| Formula | Case | Functional | Remark | Result |
|---|---|---|---|---|
| S substituting for Al at the coincidence interface of RuAl(110) with Ta-terminated WC-type TaN(0001) | one solute atom per 1.51 nm², matched at 6:10 surface cells, rotated by 24.7°, TaN strained by 1.6% and -0.5% | RPBE | not checked against measurements; an idealized interface, with no sites tried inside the TaN | solute binding energy at the most stable site relative to a substitutional site in bulk RuAl, negative if bound -1.11 eV |
| Al_Ru substitutional defect at the coincidence-site interface of RuAl(110) and TiN(111) with N termination of TiN | 1.64 nm² per antisite atom, 13:21 surface unit cells, rotation angle 11.3°, misfit strains of 1.7% and -1.2% taken up by TiN | RPBE | not checked against measurements; an idealized interface, with no sites tried inside the TiN | solute binding energy at the most stable site relative to a substitutional site in bulk RuAl, negative if bound -1.28 eV |
| Cu substituting for Ru at the Σ5 (310)[001] symmetric tilt grain boundary in RuAl with the CsCl structure | substitutional at a Ru site 3.2 Å from the GB plane, one solute per 0.84 nm² | r²SCAN | not checked against measurements | E_seg vs. substitutional solute in bulk RuAl (E_seg < 0: segregation favored) 0.29 eV |
| Al-site S at the commensurate RuAl(110)/3C-SiC(111) heterointerface, Si-terminated on the SiC side | 1.64 nm² of interface per solute atom, surface cell ratio 13:20, relative rotation 16.1°, residual SiC strain 0.8% / -1.3% | PBEsol | not checked against measurements; an idealized interface, with no sites tried inside the SiC | solute binding energy at the most stable site relative to a substitutional site in bulk RuAl, negative if bound -0.89 eV |